We ran PET-MAD-S 1.6 (machine-learned potential) on Ba4TeO3 (Pm-3m, no. 221) and found that its incompressibility is 46 GPa.
We ran DFT-r2SCAN on HfSeH2 (R3m, no. 160) (-2.25% (0001) biaxial strain) (remark: without LO-TO splitting) and found that its highest Γ-point phonon frequency is 1501 cm⁻¹.